CsCl-type NiAl(110) carrying a lone Cl adsorbate in every surface cell, slab supercell with a 93 Å² surface area per side
functional: r²SCAN
mean Al-Cl bond length between added atoms and the substrate: 2.32 Å
mean Ni-Cl bond length between added atoms and the substrate: 2.45 Å